Sr2CuZnN (P4/mmm)
functional: MACE-MPA-0 (machine-learned potential)
remark: without LO-TO splitting
top zone-centre optical mode: 562 cm^-1

Pb2CdSnTe4 (R3m), under uniaxial strain of +2% in the [0001] direction
functional: DFT (r2SCAN)
remark: without LO-TO splitting
top zone-centre optical mode: 130 cm^-1

RuIr2CuAl4 (P4mm)
functional: PET-OMat-S (machine-learned potential)
remark: without LO-TO splitting
top zone-centre optical mode: 415 cm^-1

HgZnSn2Sb4 (I-4), strained +4.5% in shear between [110] and [001]
functional: DFT (r2SCAN)
remark: without LO-TO splitting
top zone-centre optical mode: 188 cm^-1